DFT results

* hydroxylated anatase TiO2(001), with 4.7 terminal OH per nm², N atom (in C6H16N, which has no bond to the surface; bonded to H and 3 C; donating an H bond to O) of reacted NEt3 (turned into C6H16N (with H from the slab, with no bond to the surface)), coverage 0.78 per nm²: HSE06 ΔSCF on r2SCAN+rVV10 geometries (remark: not checked against measurements; the real surface's full reconstruction is left out; other products may be lower) core-level N 1s binding-energy shift (relative to N bonded to 3 C in gaseous NEt3) 3.14 eV
* alpha-quartz SiO2, Ge-on-Si substitution next to a C-on-Si substitution, μ_tot(q = 0) = 0 μB, μ_tot(q = -1) = 1 μB: DFT-r2SCAN (remark: one charge is never the lowest (negative U); one vibration describes it poorly; from an extrapolated curve; such barriers missed their lab check, and real ones can be far lower) height of the crossing point above the initial-state minimum in the configuration coordinate diagram, electron capture at q = 0 0.31 eV, Eb (Marcus), electron capture, q = 0 0.26 eV, Marcus hole-capture barrier, q = -1 0.93 eV
* HfSiO4 (I41/amd), B on Si's site next to Y on Hf's site, charge -1, spin 1/2, about Cs symmetry, nucleus: Si with 4 O at 1.62 to 1.63 Å, 4.84 Å from the atom with the most spin: DFT-HSE06 (remark: the isotropic part lacks core polarization) ²⁹Si a_iso 1.03 MHz, anisotropic part b of the silicon-29 hyperfine interaction (where A∥ = a + 2b) -0.33 MHz
* Cl interstitial in low-density amorphous InGaZnO4 (4.75 g/cm³), at a site where it rests at charge -1 as a chloride ion, with Cl bonded to Zn at 2.25 Å, Fermi level at the conduction band minimum, against ½Cl2: DFT-HSE06 (remark: a learned potential made the glass; not checked against measurements; one site in one model) E_f (q = -1) -1.85 eV
* sapphire (Al2O3), Re-on-Al substitution, μ_tot(q = +1) = 3 μB, μ_tot(q = 0) = 2 μB: DD-r2SCAN (remark: such values missed their lab check) vertical emission energy for radiative electron capture at charge state +1 3.22 eV, vertical photoionisation energy for electron release from charge state 0 5.49 eV, classical (Franck-Condon) emission energy for radiative hole capture at charge 0 4.66 eV, vertical photoionization energy for hole emission from charge state +1 6.93 eV
* amorphous gallium-zinc oxide (1:5 Ga:Zn), Ga atom (bonded to 4 O; 2.66 Å from the defect) at an O vacancy holding two H (charge 0; as two H on metals; the missing O was bonded to 1 Ga and 3 Zn; nearest metals Zn at 1.6 Å, Ga at 2.0 Å, Zn at 2.2 Å, Zn at 2.3 Å and Ga at 3.3 Å): LAK on r2SCAN geometries (remark: such values missed their lab check; a learned potential made the glass) ⁷¹Ga C_Q 14.7 MHz
* diffusion of the interstitial F along the (211) twin boundary in C11b WSi2: RPBE (remark: not checked against measurements; some host atoms leave their sites in the lowest form) E_seg relative to the same defect in bulk WSi2 (negative = bound) -3.02 eV
* a single S adatom on Ta(100): r2SCAN+rVV10 dTS(ad–Ta), shortest, lowest-barrier hop 2.41 Å, hTS of the easiest hop (zero at the clean surface's outermost atom) 2.01 Å, Bader charge at the saddle point of the lowest-barrier hop -1.07 e, unsigned Hirshfeld spin moment of the adatom in the transition state for the easiest hop 0.00 μ_B
* aqueous cleavage of the Zn-O bond of Zn(OH)(H2O)2-OIn(OH)2(H2O) (a cluster model of an oxide of In, Ga, Zn or Sn, such as IGZO or ITO) by HF with H3O⁺, explicit solvation by 3 extra waters, 1 molar etchant in preassociated form, bond from metal to entering group formed first: ωB97M-V/C-PCM//B3LYP-D4 (remark: this method missed its lab check; the change with temperature is unreliable; the metal has fewer neighbors than in many solids, so may react far more easily than its film; the metal may hold too few waters; ωB97M-V's barriers on metals are below measured ones; forms with a further bridge, which can be much lower, were left out) log₁₀(k_TST/s⁻¹) per bond (80 °C, [preassociated etchant] = 1 M) 7.1
* Ti2AlN (P63/mmc), B trapped at a vacancy of N, B next to 6 Ti, including the vacancy's formation, B taken from B2H6 with release of H2, removed N referred to the pure element: DFT-r2SCAN (remark: not checked against measurements) solution energy without ZPE correction 3.10 eV, ZPE-corrected solution energy 2.78 eV
* I-substituted 2H-MoSe2 (P63/mmc, 2.08% of Se replaced, N_I = 6.7×10²⁰ cm⁻³), ordered uncharged dopants in a bulk layered crystal, r2SCAN+rVV10-optimized lattice of the undoped material, spin-orbit effects ignored: HSE06 on r2SCAN+rVV10 geometries (remark: not checked against measurements; its carriers are neither clearly free nor bound) doping-induced valence band edge shift (aligned at the host cores) -0.021 eV, VBM spectral weight 99 %, I share of the VB edge 0.2 %
* amorphous indium-gallium oxide (1:1 In:Ga), Ga atom (bonded to 5 O; 3.89 Å from the defect) at an O vacancy holding one H (charge +1; as H on metal; the missing O was bonded to 2 In and 2 Ga; nearest metals Ga at 1.6 Å, In at 2.2 Å, In at 2.3 Å, Ga at 2.6 Å and Ga at 3.6 Å): DFT-r2SCAN (remark: such values missed their lab check; a learned potential made the glass) ⁷¹Ga C_Q 23.2 MHz, electric-field-gradient (EFG) asymmetry η 0.22